Calculated properties

Ag2Al2TeSe3 (space group C2) by the study of doping limits (r²SCAN+rVV10, against HSE06's band edges) => n-type Fermi-level limit below EC 0.91 eV, p-type doping limit relative to the valence band maximum 0.08 eV
Ba5Au2O8 (space group I4/mmm) by the study of doping limits (r²SCAN, against HSE06's band edges) => n-type Fermi-level limit below EC 1.357 eV, p-type doping limit relative to the valence band maximum 0.14 eV
ordered ZnTe₀.₁₂₅Se₀.₈₇₅ (space group F4̄3m, cubic) by the study of doping limits (r²SCAN, against HSE06's band edges) => n-type Fermi-level limit below EC -0.19 eV, p-type doping limit relative to the valence band maximum -0.32 eV
SrBeSbH (space group P3m1) by the study of doping limits (r²SCAN+rVV10, against HSE06's band edges) => n-type Fermi-level limit below EC 0.25 eV, p-type doping limit relative to the valence band maximum 0.43 eV
NaSCN (space group Pnma, orthorhombic) by the study of doping limits (r²SCAN+rVV10, against HSE06's band edges) => n-type Fermi-level limit below EC 2.11 eV, p-type doping limit relative to the valence band maximum 0.84 eV
potassium holmium telluride KHoTe₂ (space group R3̄m, rhombohedral) by the study of doping limits (r²SCAN+rVV10, against HSE06's band edges) => n-type Fermi-level limit below EC -0.74 eV, p-type doping limit relative to the valence band maximum -0.44 eV
lead tin sulfide PbSnS₂ (space group Pmc2₁, orthorhombic) by the study of doping limits (r²SCAN+rVV10, against HSE06's band edges) => n-type Fermi-level limit below EC 0.02 eV, p-type doping limit relative to the valence band maximum -0.25 eV
yttrium aluminum nitride YAlN₂ (space group Pna2₁, orthorhombic) by the study of doping limits (r²SCAN, against HSE06's band edges) => n-type Fermi-level limit below EC -0.31 eV, p-type doping limit relative to the valence band maximum 0.30 eV